DFT results

formula  system  theory  remark  result
HfO2 (Pbcn, SG 60) with strontium at 3.12% of cation sites, charge neutrality being kept by oxygen vacancies at 1.56% of oxygen sites  stress-free, one quasi-random Hf31SrO63 cell  r2SCAN  not checked against measurements  calculated band-gap energy (counting any defect levels) 4.2 eV
wurtzite Zn0.67Mg0.33O with La on 12.5% of the cation sites and compensating vacancies on 6.25% of the cation sites  stress-free, one quasi-random Zn23Mg16La6O48 cell  r2SCAN  the same calculation in HSE06 missed its lab check  calculated band-gap energy (counting any defect levels) 2.2 eV
rutile-type TiO2 with 2 substitutional In on the Ti sublattice and 2 interstitial H per 8-formula-unit cell  lowest arrangement found, stress-free, space group Ima2  PBEsol  not checked against measurements  calculated band-gap energy 2.1 eV
Ca-Ta co-doped wurtzite AlN with 8.33% Ca and 4.17% Ta on the cation sites  stress-free, one quasi-random Al42Ca4Ta2N48 cell  HSE06  this method missed its lab check  calculated band-gap energy (counting any defect levels) 3.8 eV
Ruddlesden-Popper-type Ca3Hf2O7  (001) film at +2% biaxial strain, space group Cmc21  DD-PBE0 on r²SCAN+rVV10 geometries  not checked against measurements  calculated band-gap energy 6.7 eV
16-formula-unit anatase TiO2 cell containing 2 Sc_Ti and 1 oxygen vacancy (V_O)  lowest arrangement found, stress-free, space group Pm  HSE06 on r²SCAN+rVV10 geometries  not checked against measurements  calculated band-gap energy 3.8 eV
antipolar Pbca phase of ZrO2 with Pb substituted on 3.12% of the cation sites and 1.56% of the O sites vacant for charge compensation  stress-free, one quasi-random Zr31PbO63 cell  HSE06 on r²SCAN+rVV10 geometries  not checked against measurements  calculated band-gap energy (counting any defect levels) 4.2 eV
4-layer stack of InSe in AbbA CaaC BccB CbbC stacking  sites lettered from the bottom, anions in capitals  HSE06 on r²SCAN+rVV10 geometries  not checked against measurements  calculated band-gap energy 1.5 eV
Hf0.5Zr0.5O2:Gd (Pca2₁, 6.25% cation-site substitution, 1.56% of O sites vacant for charge balance)  (001) film at -1% biaxial strain, one quasi-random Hf15Zr15Gd2O63 cell, uniform polarization reversal through the tetragonal structure  HSE06 on r²SCAN+rVV10 geometries  4f levels left out  calculated band-gap energy (at the transition state) 5.2 eV
rutile TiO2 supercell (8 formula units) containing 1 oxygen vacancy and 2 Sc substituting for Ti  lowest arrangement found, stress-free, space group Imm2  r²SCAN+rVV10  not checked against measurements  calculated band-gap energy 2.7 eV
polar orthorhombic (Pca21) HfO2 with Sr on 9.38% of the cation sites and compensating vacancies on 4.69% of the O sites  stress-free, one quasi-random Hf29Sr3O61 cell  r²SCAN+rVV10  not checked against measurements; the polar phase is strongly distorted  calculated band-gap energy (counting any defect levels) 4.4 eV
AbA/CaC/AcA polytype of 3-layer MoS2  sites lettered from the bottom, anions in capitals  HSE06 on r²SCAN+rVV10 geometries  not checked against measurements  calculated band-gap energy 1.6 eV
3-layer stack of H-MoTe2 in AbA BcB CbC stacking  sites lettered from the bottom, anions in capitals  rev-vdW-DF2 with spin-orbit coupling  not checked against measurements  calculated band-gap energy 0.8 eV
t-phase Hf0.5Zr0.5O2 (space group P42/nmc) with 18.8 cation% Ti  stress-free, one quasi-random Hf13Zr13Ti6O64 cell  HSE06  not checked against measurements; the tetragonal cell is distorted, and is tetragonal only on average  calculated band-gap energy (counting any defect levels) 4.9 eV
Pbcn-HfO2 containing 12.5 at.% Ta (cation basis) and 6.25 at.% N (anion basis)  stress-free, one quasi-random Hf28Ta4O60N4 cell  HSE06 on r²SCAN+rVV10 geometries  not checked against measurements  calculated band-gap energy (counting any defect levels) 5.0 eV
ZrO2 (polar orthorhombic, No. 29) doped with Ga on 6.25% of cation sites and F on 3.12% of anion sites  stress-free, one quasi-random Zr30Ga2O62F2 cell  HSE06 on r²SCAN+rVV10 geometries  not checked against measurements  calculated band-gap energy (counting any defect levels) 5.6 eV
cation-deficient wurtzite GaN with 4.17% of cation sites vacant to compensate O on 12.5% of anion sites  stress-free, Ga46N42O6 cell  r2SCAN  the same calculation in HSE06 missed its lab check  calculated band-gap energy (counting any defect levels) 1.7 eV
Al,Si-codoped t-Hf0.5Zr0.5O2 (P42/nmc) with 12.5% Al and 6.25% Si on the cation sublattice and 3.12% of O sites vacant for charge compensation  stress-free, one quasi-random Hf13Zr13Al4Si2O62 cell  HSE06 on r²SCAN+rVV10 geometries  not checked against measurements; the tetragonal cell is distorted, and is tetragonal only on average  calculated band-gap energy (counting any defect levels) 5.7 eV
halite-type AlN with erbium replacing 50% of the host cations  stress-free, one quasi-random Al24Er24N48 cell  HSE06 on r²SCAN+rVV10 geometries  this method missed its lab check; 4f levels left out  calculated band-gap energy (counting any defect levels) 2.3 eV
bilayer van der Waals heterostructure of HfSe2 on ZrSe2 with parallel AbC AbC stacking  sites lettered from the bottom, anions in capitals, strained to a common lattice  HSE06 on r²SCAN+rVV10 geometries  not checked against measurements  calculated band-gap energy 1.1 eV
tetragonal (P42/nmc) Hf0.5Zr0.5O2 with N on 1.56% of the anion sites and F on 1.56% of the anion sites  stress-free, one quasi-random Hf16Zr16O62NF cell  r2SCAN  not checked against measurements; the tetragonal cell is distorted, and is tetragonal only on average  calculated band-gap energy (counting any defect levels) 4.4 eV
wurtzite Al0.67Sc0.33N with Zn on 6.25% of the cation sites and compensating vacancies on 2.08% of the N sites  stress-free, one quasi-random Al29Sc16Zn3N47 cell  HSE06  this method missed its lab check  calculated band-gap energy (counting any defect levels) 2.6 eV
monoclinic (P21/c) HfO2 with In on 6.25% of the cation sites and compensating vacancies on 1.56% of the O sites  clamped to the polar phase's (111) plane at -2% biaxial strain, in its own lowest orientation, one quasi-random Hf30In2O63 cell  r2SCAN  not checked against measurements; the monoclinic phase is strongly distorted  calculated band-gap energy (counting any defect levels) 4.0 eV
ZrO2 (polar orthorhombic, No. 29) doped with La and Ta on 6.25% and 6.25% of the cation sites respectively  stress-free, one quasi-random Zr28La2Ta2O64 cell, uniform polarization reversal with the polar and spacer layers swapping roles  HSE06 on r²SCAN+rVV10 geometries  -  calculated band-gap energy (at the transition state) 5.4 eV